Simulation summary

amorphous indium zinc oxide with an atomic In:Zn ratio of 2:1, O atom (neighbours Zn at 2.00 Å (which has 4 O), Zn at 2.02 Å (5 O), In at 2.11 Å (6 O), In at 2.19 Å (6 O)), defect-free, quenched sample 1, 1 eV broadening, energy scale calibrated to ZnO's measured peak / r²SCAN with a full core hole (remark: not checked against measurements; a learned potential made the glass) / X-ray absorption cross-section σ at O K-edge peak 1 of 3: 0.83 Mb / peak absorption cross section at the oxygen K edge (2nd peak out of 3): 0.81 Mb / O K-edge XAS peak height (absolute cross section, 3rd of 3 peaks): 0.79 Mb
amorphous In-Ga-Zn-O (In:Ga:Zn = 2:2:1), O atom (neighbours Ga at 1.86 Å (which has 4 O), Zn at 1.95 Å (4 O), Zn at 1.97 Å (4 O)), defect-free, quenched sample 5, 1 eV broadening, energy scale calibrated to ZnO's measured peak / LAK with a full core hole on r²SCAN geometries (remark: not checked against measurements; a learned potential made the glass) / X-ray absorption cross-section σ at O K-edge peak 1 of 2: 0.97 Mb / peak absorption cross section at the oxygen K edge (2nd peak out of 2): 0.85 Mb
amorphous Ga-Zn oxide (Ga:Zn = 5:1), O atom (of a hydroxyl; neighbours Ga at 2.06 Å (which has 6 O), Zn at 2.07 Å (4 O), Ga at 2.25 Å (5 O); H at 0.971 Å; 0.97 Å from the defect) at interstitial H (charge +1; as a hydroxyl; nearest metals Ga at 2.3 Å, Zn at 2.3 Å, Ga at 2.6 Å, Ga at 2.7 Å and Ga at 2.8 Å), 1 eV broadening, energy scale calibrated to ZnO's measured peak / r²SCAN with a full core hole (remark: not checked against measurements; a learned potential made the glass; includes a lasting rearrangement of the glass) / X-ray absorption cross-section σ at O K-edge peak 1 of 2: 1.42 Mb / peak absorption cross section at the oxygen K edge (2nd peak out of 2): 0.96 Mb
amorphous InGaZnO4 of low density (5.53 g/cm³), O atom (neighbours Zn at 1.98 Å (which has 4 O), In at 2.15 Å (6 O), In at 2.40 Å (6 O), In at 2.40 Å (5 O)), defect-free, quenched sample 6, 1 eV broadening, energy scale calibrated to ZnO's measured peak / r²SCAN with half a core hole (remark: not checked against measurements; a learned potential made the glass) / X-ray absorption cross-section σ at O K-edge peak 1 of 2: 1.09 Mb / peak absorption cross section at the oxygen K edge (2nd peak out of 2): 1.06 Mb
amorphous gallium zinc oxide with an atomic Ga:Zn ratio of 1:5, O atom (neighbours Ga at 1.85 Å (which has 4 O), Zn at 1.93 Å (4 O), Zn at 1.96 Å (4 O); 3.1 Å from the defect) at an O vacancy (charge 0; the missing O was bonded to 4 Zn; nearest metals Zn at 1.6 Å, Zn at 1.7 Å, Zn at 1.9 Å, Zn at 2.4 Å and Zn at 3.1 Å), 1 eV broadening, energy scale calibrated to ZnO's measured peak / LAK with a full core hole on r²SCAN geometries (remark: not checked against measurements; a learned potential made the glass) / X-ray absorption cross-section σ at O K-edge peak 1 of 2: 1.11 Mb / peak absorption cross section at the oxygen K edge (2nd peak out of 2): 0.41 Mb
amorphous indium gallium oxide with an atomic In:Ga ratio of 1:2, O atom (neighbours Ga at 1.84 Å (which has 5 O), Ga at 1.93 Å (5 O), Ga at 2.07 Å (5 O)), defect-free, quenched sample 1, 1 eV broadening, energy scale calibrated to ZnO's measured peak / LAK with a full core hole on r²SCAN geometries (remark: not checked against measurements; a learned potential made the glass) / X-ray absorption cross-section σ at O K-edge peak 1 of 2: 0.95 Mb / peak absorption cross section at the oxygen K edge (2nd peak out of 2): 1.04 Mb
amorphous gallium zinc oxide with an atomic Ga:Zn ratio of 1:1, O atom (neighbours Ga at 1.91 Å (which has 5 O), Zn at 1.96 Å (4 O), Zn at 1.97 Å (4 O), Zn at 2.29 Å (4 O)), defect-free, quenched sample 3, 1 eV broadening, energy scale calibrated to ZnO's measured peak / r²SCAN with a full core hole (remark: not checked against measurements; a learned potential made the glass) / X-ray absorption cross-section σ at O K-edge peak 1 of 2: 1.32 Mb / peak absorption cross section at the oxygen K edge (2nd peak out of 2): 0.56 Mb
amorphous In-Ga-Zn-O (In:Ga:Zn = 1:4:1), O atom (neighbours Ga at 1.82 Å (which has 4 O), Ga at 1.85 Å (4 O), Zn at 2.22 Å (5 O)), defect-free, quenched sample 5, 1 eV broadening, energy scale calibrated to ZnO's measured peak / r²SCAN with a full core hole (remark: not checked against measurements; a learned potential made the glass) / X-ray absorption cross-section σ at O K-edge peak 1 of 3: 1.20 Mb / peak absorption cross section at the oxygen K edge (2nd peak out of 3): 1.38 Mb / O K-edge XAS peak height (absolute cross section, 3rd of 3 peaks): 0.55 Mb
amorphous In-Ga-Zn-O (In:Ga:Zn = 2:1:3), O atom (of a hydroxyl; neighbours In at 2.20 Å (which has 5 O), Zn at 2.26 Å (5 O), In at 2.40 Å (6 O); H at 1.005 Å; 1.0 Å from the defect) at interstitial H (charge +1; as a hydroxyl; nearest metals In at 2.5 Å, In at 2.6 Å, Ga at 2.6 Å, Zn at 2.7 Å and In at 2.7 Å), 1 eV broadening, energy scale calibrated to ZnO's measured peak / r²SCAN with a full core hole (remark: not checked against measurements; a learned potential made the glass) / X-ray absorption cross-section σ at O K-edge peak 1 of 2: 0.78 Mb / peak absorption cross section at the oxygen K edge (2nd peak out of 2): 1.50 Mb
amorphous In-Ga-Zn-O (In:Ga:Zn = 2:3:1), O atom (neighbours Ga at 1.83 Å (which has 4 O), Ga at 1.91 Å (5 O), Zn at 1.91 Å (4 O); 1.79 Å from the defect) at an O vacancy (charge +2; the missing O was bonded to 1 In, 1 Ga and 1 Zn; nearest metals Zn at 1.7 Å, Ga at 1.9 Å, In at 2.3 Å, Ga at 3.5 Å and Ga at 3.8 Å), 1 eV broadening, energy scale calibrated to ZnO's measured peak / r²SCAN with a full core hole (remark: not checked against measurements; a learned potential made the glass) / X-ray absorption cross-section σ at O K-edge peak 1 of 2: 1.30 Mb / peak absorption cross section at the oxygen K edge (2nd peak out of 2): 0.69 Mb
amorphous In-Ga-Zn oxide (In:Ga:Zn = 1:1:2), O atom (neighbours Zn at 1.87 Å (which has 3 O), Zn at 1.96 Å (4 O), Zn at 1.97 Å (5 O), In at 2.26 Å (5 O); 2.96 Å from the defect) at an O vacancy (charge +2; the missing O was bonded to 1 Ga and 2 Zn; nearest metals Zn at 2.4 Å, Zn at 2.5 Å, Ga at 3.0 Å, Zn at 3.1 Å and Ga at 3.3 Å), 1 eV broadening, energy scale calibrated to ZnO's measured peak / r²SCAN with a full core hole (remark: not checked against measurements; a learned potential made the glass) / X-ray absorption cross-section σ at O K-edge peak 1 of 3: 0.97 Mb / peak absorption cross section at the oxygen K edge (2nd peak out of 3): 0.51 Mb / O K-edge XAS peak height (absolute cross section, 3rd of 3 peaks): 0.58 Mb
amorphous indium gallium oxide with an atomic In:Ga ratio of 1:5, O atom (neighbours Ga at 1.80 Å (which has 6 O), Ga at 1.82 Å (4 O)), defect-free, quenched sample 5, 1 eV broadening, energy scale calibrated to ZnO's measured peak / r²SCAN with half a core hole (remark: not checked against measurements; a learned potential made the glass) / X-ray absorption cross-section σ at O K-edge peak 1 of 4: 1.06 Mb / peak absorption cross section at the oxygen K edge (2nd peak out of 4): 1.10 Mb / O K-edge XAS peak height (absolute cross section, 3rd of 4 peaks): 0.63 Mb / oxygen K-edge X-ray absorption cross section at peak 4 of 4: 0.50 Mb
amorphous indium zinc oxide with an atomic In:Zn ratio of 5:1, O atom (neighbours Zn at 2.07 Å (which has 5 O), In at 2.08 Å (5 O), In at 2.10 Å (6 O), In at 2.20 Å (6 O)), defect-free, quenched sample 1, 1 eV broadening, energy scale calibrated to ZnO's measured peak / LAK with a full core hole on r²SCAN geometries (remark: not checked against measurements; a learned potential made the glass) / X-ray absorption cross-section σ at O K-edge peak 1 of 2: 0.85 Mb / peak absorption cross section at the oxygen K edge (2nd peak out of 2): 0.68 Mb
amorphous In-Ga-Zn-O (In:Ga:Zn = 3:2:1), O atom (neighbours Ga at 1.93 Å (which has 4 O), In at 2.18 Å (6 O), In at 2.26 Å (4 O), In at 2.27 Å (6 O); 2.56 Å from the defect) at an O vacancy (charge 0; the missing O was bonded to 2 In and 1 Ga; nearest metals In at 1.5 Å, In at 1.8 Å, Ga at 2.2 Å, In at 3.6 Å and Ga at 3.7 Å), 1 eV broadening, energy scale calibrated to ZnO's measured peak / r²SCAN with a full core hole (remark: not checked against measurements; a learned potential made the glass; the structure isn't a minimum in HSE06) / X-ray absorption cross-section σ at O K-edge peak 1 of 3: 0.89 Mb / peak absorption cross section at the oxygen K edge (2nd peak out of 3): 0.84 Mb / O K-edge XAS peak height (absolute cross section, 3rd of 3 peaks): 0.44 Mb
amorphous In-Ga-Zn-O (In:Ga:Zn = 2:1:2), O atom (neighbours Ga at 1.91 Å (which has 5 O), Zn at 1.97 Å (4 O), Zn at 2.01 Å (5 O), Zn at 2.06 Å (4 O)), defect-free, quenched sample 5, 1 eV broadening, energy scale calibrated to ZnO's measured peak / r²SCAN with a full core hole (remark: not checked against measurements; a learned potential made the glass) / X-ray absorption cross-section σ at O K-edge peak 1 of 3: 1.11 Mb / peak absorption cross section at the oxygen K edge (2nd peak out of 3): 0.71 Mb / O K-edge XAS peak height (absolute cross section, 3rd of 3 peaks): 0.53 Mb
amorphous Ga-Zn oxide (Ga:Zn = 2:1), O atom (neighbours Ga at 1.83 Å (which has 4 O), Ga at 1.87 Å (4 O), Ga at 2.04 Å (5 O)), defect-free, quenched sample 1, 1 eV broadening, energy scale calibrated to ZnO's measured peak / r²SCAN with half a core hole (remark: not checked against measurements; a learned potential made the glass) / X-ray absorption cross-section σ at O K-edge peak 1 of 2: 0.84 Mb / peak absorption cross section at the oxygen K edge (2nd peak out of 2): 1.03 Mb
amorphous In-Zn oxide (In:Zn = 1:2), O atom (neighbours Zn at 1.88 Å (which has 3 O), In at 2.16 Å (5 O), In at 2.23 Å (6 O), In at 2.51 Å (6 O); 2.62 Å from the defect) at an O vacancy (charge +2; the missing O was bonded to 2 In and 2 Zn; nearest metals In at 2.2 Å, Zn at 2.3 Å, Zn at 2.4 Å, In at 2.6 Å and Zn at 3.4 Å), 1 eV broadening, energy scale calibrated to ZnO's measured peak / r²SCAN with a full core hole (remark: not checked against measurements; a learned potential made the glass; includes a lasting rearrangement of the glass) / X-ray absorption cross-section σ at O K-edge peak 1 of 3: 0.91 Mb / peak absorption cross section at the oxygen K edge (2nd peak out of 3): 0.71 Mb / O K-edge XAS peak height (absolute cross section, 3rd of 3 peaks): 0.66 Mb
amorphous In-Ga-Zn-O (In:Ga:Zn = 5:1:3), O atom (neighbours Ga at 1.97 Å (which has 5 O), Zn at 2.04 Å (4 O), In at 2.09 Å (5 O), In at 2.33 Å (7 O)), defect-free, quenched sample 5, 1 eV broadening, energy scale calibrated to ZnO's measured peak / r²SCAN with a full core hole (remark: not checked against measurements; a learned potential made the glass) / X-ray absorption cross-section σ at O K-edge peak 1 of 2: 0.97 Mb / peak absorption cross section at the oxygen K edge (2nd peak out of 2): 0.77 Mb
amorphous In-Ga-Zn-O (In:Ga:Zn = 10:1:1), O atom (neighbours Ga at 1.90 Å (which has 4 O), In at 2.15 Å (5 O), In at 2.17 Å (5 O)), defect-free, quenched sample 7, 1 eV broadening, energy scale calibrated to ZnO's measured peak / r²SCAN with half a core hole (remark: not checked against measurements; a learned potential made the glass) / X-ray absorption cross-section σ at O K-edge peak 1 of 3: 1.07 Mb / peak absorption cross section at the oxygen K edge (2nd peak out of 3): 1.08 Mb / O K-edge XAS peak height (absolute cross section, 3rd of 3 peaks): 0.43 Mb
amorphous In-Ga-Zn-O (In:Ga:Zn = 3:1:1), O atom (neighbours Ga at 1.84 Å (which has 4 O), In at 2.17 Å (6 O), In at 2.19 Å (6 O)), defect-free, quenched sample 8, 1 eV broadening, energy scale calibrated to ZnO's measured peak / r²SCAN with a full core hole (remark: not checked against measurements; a learned potential made the glass) / X-ray absorption cross-section σ at O K-edge peak 1 of 2: 1.25 Mb / peak absorption cross section at the oxygen K edge (2nd peak out of 2): 0.90 Mb
amorphous In-Ga-Zn oxide (In:Ga:Zn = 5:1:6), O atom (neighbours Ga at 1.84 Å (which has 5 O), Zn at 1.99 Å (5 O), Zn at 2.06 Å (5 O), In at 2.11 Å (5 O)), defect-free, quenched sample 5, 1 eV broadening, energy scale calibrated to ZnO's measured peak / r²SCAN with a full core hole (remark: not checked against measurements; a learned potential made the glass) / X-ray absorption cross-section σ at O K-edge peak 1 of 3: 1.16 Mb / peak absorption cross section at the oxygen K edge (2nd peak out of 3): 0.60 Mb / O K-edge XAS peak height (absolute cross section, 3rd of 3 peaks): 0.63 Mb
amorphous indium zinc oxide with an atomic In:Zn ratio of 1:3, O atom (neighbours Zn at 1.95 Å (which has 4 O), In at 2.09 Å (5 O), In at 2.16 Å (6 O), In at 2.32 Å (6 O)), defect-free, quenched sample 7, 1 eV broadening, energy scale calibrated to ZnO's measured peak / r²SCAN with a full core hole (remark: not checked against measurements; a learned potential made the glass) / X-ray absorption cross-section σ at O K-edge peak 1 of 4: 0.79 Mb / peak absorption cross section at the oxygen K edge (2nd peak out of 4): 0.78 Mb / O K-edge XAS peak height (absolute cross section, 3rd of 4 peaks): 0.74 Mb / oxygen K-edge X-ray absorption cross section at peak 4 of 4: 0.84 Mb
amorphous gallium zinc oxide with an atomic Ga:Zn ratio of 1:2, O atom (neighbours Zn at 1.91 Å (which has 4 O), Zn at 1.94 Å (4 O), Zn at 1.96 Å (4 O), Ga at 2.05 Å (4 O)), defect-free, quenched sample 7, 1 eV broadening, energy scale calibrated to ZnO's measured peak / r²SCAN with half a core hole (remark: not checked against measurements; a learned potential made the glass) / X-ray absorption cross-section σ at O K-edge peak 1 of 3: 1.14 Mb / peak absorption cross section at the oxygen K edge (2nd peak out of 3): 1.14 Mb / O K-edge XAS peak height (absolute cross section, 3rd of 3 peaks): 0.53 Mb
amorphous indium zinc oxide with an atomic In:Zn ratio of 1:5, O atom (neighbours Zn at 1.97 Å (which has 4 O), Zn at 1.98 Å (4 O), Zn at 2.09 Å (4 O), In at 2.10 Å (6 O)), defect-free, quenched sample 6, 1 eV broadening, energy scale calibrated to ZnO's measured peak / r²SCAN with half a core hole (remark: not checked against measurements; a learned potential made the glass) / X-ray absorption cross-section σ at O K-edge peak 1 of 4: 0.85 Mb / peak absorption cross section at the oxygen K edge (2nd peak out of 4): 1.27 Mb / O K-edge XAS peak height (absolute cross section, 3rd of 4 peaks): 0.43 Mb / oxygen K-edge X-ray absorption cross section at peak 4 of 4: 0.52 Mb